{"formula": "Fe3GaO6", "sg": "R3, #146", "case": "(0001)-plane biaxial strain: -1%", "xc": "LDA", "max. atomic spin moment m_s [Bohr magnetons]": 3.600}